DFT results

According to GGA-PBE, Zr2Mn3Si4 (Cmce) has a total magnetic moment per atom of 0.27 μ_B/atom.

At the r²SCAN level, ferberite (FeWO4) (P2/c) (+2% uniaxial strain along [001]) shows a total magnetic moment per atom of 0.67 μ_B/atom.

According to GGA-PBEsol, CoNiAl₃ (R3m) (-1% biaxial strain parallel to (0001)) has a total magnetic moment per atom of 0.26 μ_B/atom.

According to r²SCAN, KNaMn4O9 (C2/m) has a total magnetic moment per atom of 0.80 μ_B/atom.